1. an O vacancy near the interface of amorphous Hf0.5Zr0.5O2 on amorphous SiO2, 1.9 Å into the amorphous SiO2 from interface 1, total charge 0, reaction: Si-Si + H2 → Si-H + H-Si: r²SCAN (remark: one path at one site in one model; may include a change elsewhere in the stack; not checked against measurements) energy of the initial state relative to the neutral site alone and H2 in the gas 0.02 eV, energy of the transition state relative to the neutral site alone and H2 in the gas 2.72 eV, energy of the final state relative to the neutral site alone and H2 in the gas 0.64 eV
2. [Hg(HSO4)(H2O)5]⁺(aq), octahedral, singlet, ligand bound by 1 sulfuryl O, protonated at sulfuryl O; ligand, in any protonation state: sulfate: B3LYP-D4/C-PCM with 12 explicit outer waters mean bond length from Hg to the ligand's sulfuryl O 2.593 Å, mean bond length from Hg to water 2.395 Å, number of hydrogen bonds donated to the outer waters 9, number of hydrogen bonds accepted from the outer waters 5
3. ceria (CeO2) (space group Fm-3m), B_i: r²SCAN distance from the B atom to its nearest neighbour, O (charge +3) 1.37 Å, distance from the B atom to its nearest neighbour, O (charge +2) 1.37 Å
4. ordered Hf0.5Zr0.5O2 (space group Pc), Sr_Hf-Si_Hf associate, an ordered alloy, in its lowest form at each charge: HSE (remark: not checked against measurements) lowest principal value of the elastic dipole (positive if it expands the crystal) (charge -2, Fermi level at the valence band top) -0.5 eV, middle principal value of the elastic dipole (positive if it expands the crystal) (charge -2, Fermi level at the valence band top) 18.9 eV, highest principal value of the elastic dipole (positive if it expands the crystal) (charge -2, Fermi level at the valence band top) 26.7 eV
5. amorphous In-Ga-Zn oxide (In:Ga:Zn = 2:1:3), O atom (bonded to 1 Ga and 2 Zn; 2.83 Å from the defect) at an O vacancy holding two H (charge +2; as one H on metal and a hydroxyl; the missing O was bonded to 1 Ga and 3 Zn; nearest metals Zn at 1.9 Å, Zn at 2.0 Å, Zn at 2.3 Å, Ga at 3.1 Å and Zn at 3.4 Å): r²SCAN (remark: not checked against measurements; a learned potential made the glass; without the cell's charged background, about 0.2 eV higher per unit of positive charge; with the core hole its sign may differ) initial-state O 1s binding-energy shift (relative to its element's mean in the defect-free film) 0.13 eV, initial-state O 1s binding-energy shift (relative to the same atom without the defect) 0.28 eV
6. β-SiC, V_Si-B_Si associate, 3C polytype, charge -1, spin 1, about Cs symmetry, nucleus: B with 4 C at 1.66 to 1.79 Å, part of the defect, 4.96 Å from the atom with the most spin: PBEsol on HSE06 geometries (remark: the ground state is unsure; may be spin-contaminated) isotropic ¹¹B hyperfine coupling a 2.23 MHz, axial ¹¹B hyperfine coupling b (A∥ = a + 2b) -0.25 MHz, net spin on the atom (in its Voronoi cell) 0.001 electrons
7. hexagonal MoP (space group P-6m2), vacancy-assisted yttrium migration, on Mo's site, paired with a vacancy of Mo: PBEsol on r²SCAN geometries (remark: the same calculation in r2SCAN missed its lab check; a structure wasn't relaxed in its final electronic state) activation energy of diffusion at a fixed vacancy concentration 3.92 eV
8. decomposition CHCHCCHCCHCH* → CHCHCCHC* + C2H2* on CuAl(001) in its η2 phase (Al/Cu-terminated, axes b < c < a): harmonic transition-state theory on optB88-vdW//rev-vdW-DF2 (remark: the same calculation in rev-vdW-DF2 missed its lab check on barriers) log10 of the forward rate constant in s⁻¹ (200 °C) -10.2, log10 of the forward rate constant in s⁻¹ (300 °C) -6.1, log10 of the forward rate constant in s⁻¹ (400 °C) -3.2, log10 of the backward rate constant in s⁻¹ (300 °C, per site at unit coverages) 2.0
9. oxygen interstitial close to the amorphous Al2O3/amorphous In3GaZn2O8 interface, 2.2 Å into the amorphous Al2O3 from interface 1, bonded to 1 Al + 1 In + 1 O at charge +2, bonded to 2 Al + 1 In at charge -2: HSE (remark: one site in one model; the defect moves or rebonds away from this site; not converged with the cell's size; its depth differs with its charge; this method missed its lab check) effective correlation energy U (charge -1) 0.05 eV
10. monoclinic Ga2O3, Mn_Ga, charge -1, spin 5/2, on the Ga site with 6 O at a mean 2.00 Å, about Cs symmetry, nucleus: Mn with 6 O at 2.06 to 2.25 Å, part of the defect and with the most spin: r²SCAN on HSE06 geometries net spin on the atom (in its Voronoi cell) 4.575 electrons
11. [Fe(C6H4O2)(OH)(H2O)2]⁻ anion in water, distorted trigonal bipyramidal, quintet, ligand bound by 2 phenolic O; ligand, in any protonation state: catecholate: ωB97M-V/SMD//B3LYP-D4 with no outer waters lowest Wiberg bond order from Fe to the ligand's phenolic O 0.21, highest Wiberg bond order from Fe to the ligand's phenolic O 0.27, Wiberg bond order from Fe to hydroxide 0.36, lowest Wiberg bond order from Fe to water 0.11, highest Wiberg bond order from Fe to water 0.14
12. cyclo[C(CH3)(SiI)CHCHCHCH]* dissociating to (MeCp)* + SiI* on the silicon-terminated HfSi(210) surface (axes b < c < a): RPBE//rev-vdW-DF2 activation barrier from the adsorbed reactant 0.55 eV
13. scission of surface-bound SiI3CH3 into surface-bound CH3 and SiI3 on the Si/Ti termination of Ti5Si3(0001): harmonic transition-state theory on optB88-vdW//rev-vdW-DF2 (remark: the same calculation in rev-vdW-DF2 missed its lab check on barriers; the program warned about an electronic state; it probably has a faster way to split; only an estimate, as no saddle converged; further bonds break past the saddle) log10 of the forward rate constant in s⁻¹ (200 °C) 9.6, log10 of the forward rate constant in s⁻¹ (300 °C) 10.4, log10 of the forward rate constant in s⁻¹ (400 °C) 10.9, log10 of the backward rate constant in s⁻¹ (300 °C, per site at unit coverages) -10.0, log10 of the reaction probability per collision from the gas (300 °C) 0.0
14. wurtzite AlN (space group P63mc), S on N's site next to Ti on Al's site, charge 0, spin 1, about C3v symmetry, nucleus: Ti with 4 N at 2.04 to 2.42 Å and 1 S at 2.35 Å, part of the defect and with the most spin: DD-PBE0 on HSE06 geometries net spin on the atom (in its Voronoi cell) 1.478 electrons
15. near-interface O vacancy with added NH, for a-HfO2 on a-SiO2, 5.5 Å into the amorphous SiO2 from interface 1: HSE (remark: one site in one model; not checked against measurements) passivation reaction energy (negative if exothermic) exchanging atoms with N2 molecules and H2 molecules (Fermi level at mid-gap of amorphous HfO2) -1.19 eV, passivation reaction energy (negative if exothermic) from NH3, releasing H2 (Fermi level at mid-gap of amorphous HfO2) -0.08 eV
16. In-vacancy defect near the interface of pseudomorphically strained In0.5Ga0.5As on InP(001), 2.2 Å into the In0.5Ga0.5As from interface 1, at a site bonded to 4 As: HSE (remark: one site in one model; the defect moves or rebonds away from this site) net spin moment (charge state 0) 1 μB, shortest distance across the vacancy, As-As (charge state 0) 2.50 Å, largest Hirshfeld spin of one atom, on Ga (charge state 0) 0.34 μB
17. fluorinated anatase TiO2(101), with 10.3 F per nm², reaction Ti* + 4 F* + Ga(NMe2)3(g) → Ti vacancy + TiF3(NMe2)(g) + GaF(NMe2)2(g) at a top Ti atom (originally bonded to 4 O and 2 F), 1.16 nm² cell: r²SCAN+rVV10 (remark: this method missed its lab check on which materials etch) overall reaction energy per atom removed 3.67 eV
18. diffusion of the pair of substitutional S and a vacancy on Al sites in bulk CsCl-type RuAl: GGA-PBEsol (remark: not checked against measurements; the defect's lowest form includes an antisite, and might come apart; not relaxed in its magnetic state) migration barrier 3.20 eV
19. the aqueous cleavage of the Si-O bond of Si(OSiH3)(OH)F-OSiH3 (a cluster model of SiO2) by HF with H3PO4, 3 further explicit waters, etchant at 1 mol/L, its parts already together, associative path: ωB97M-V/C-PCM//B3LYP-D4 (remark: this method missed its lab check; the change with temperature is unreliable) log10 of the Eyring rate per bond in s⁻¹ (80 °C, 1 mol/L of preassociated etchant) 4.0, log10 of the Eyring rate per bond in s⁻¹ (160 °C, 1 mol/L of preassociated etchant) 3.7
20. monoclinic HfO2 (space group P2_1/c), Sn_Hf-Nb_Hf associate, charge -2, spin 1/2, about C1 symmetry, nucleus: Nb with 7 O at 1.95 to 2.28 Å, part of the defect and with the most spin: HSE (remark: transition-metal guests' couplings missed their lab check; much of the isotropic part may be the PAW potential's error; the PAW potential put a test molecule's isotropic part far off; the orbital term is left out, and may be large) principal ⁹³Nb hyperfine value (smallest in size) -133 MHz, principal ⁹³Nb hyperfine value (middle in size) -198 MHz, principal ⁹³Nb hyperfine value (largest in size) -472 MHz, core-polarization part of the isotropic ⁹³Nb hyperfine coupling -48.5 MHz
21. Ru(C10H12N2O8)(H2O)²⁻ (aq), octahedral, singlet, ligand bound by 2 amine N and 3 carboxyl O; ligand, in any protonation state: ethylenediaminetetraacetate: ωB97M-V/SMD//B3LYP-D4 with no outer waters HOMO energy -7.169 eV, LUMO energy (may be a diffuse state) 0.933 eV, continuum solvation energy -762.0 kJ/mol, dipole moment (about the center of mass) 14.88 D
22. the reaction C2H6* → C2H5* + H* on W(110): harmonic transition-state theory on RPBE//rev-vdW-DF2 (remark: the reactant is unbound in this method, so this means little) log10 of the forward rate constant in s⁻¹ (200 °C) 3.9, log10 of the forward rate constant in s⁻¹ (300 °C) 5.3, log10 of the forward rate constant in s⁻¹ (400 °C) 6.2
23. SiH3SiH2 adsorbed on Ru(0001) precovered with 3.1 Me-amd per nm², 1.59 nm² cell, Me-amd: N,N'-dimethylacetamidinate: rev-vdW-DF2 (remark: an adsorbate has partly split) net Bader charge on the adsorbate 0.59 e, work function change on adsorption 0.08 eV, highest harmonic wavenumber of the adsorbate 2041 cm-1
24. wurtzite Zn0.67Mg0.33O with Sr on 16.7% of the cation sites, stress-free, one quasi-random Zn24Mg16Sr8O48 cell: DFT-LDA (remark: the same calculation in r2SCAN+rVV10 missed its lab check) optical permittivity perpendicular to c 3.91, optical permittivity along c 3.96